Calculations on the band of the Si-O stretch of OH bonded to Si and Sn (one mode per cell) at the reacting site after the step Sn-O-H* + HfCl4 → Sn-O-HfCl3* + HCl (earlier: SnCl4 binds at O-H and loses Cl as HCl, then H2O replaces the grafted group's Cl with OH, releasing HCl (three times)) on α-cristobalite SiO2(101) with 4.9 single silanols per nm² (1.6 nm² cell) with r2SCAN+rVV10 (remark: not checked against measurements; the product may have lower forms; less sure, as it couples to atoms that were held) yield an IR intensity per cell with the field normal to the surface of 13 km/mol.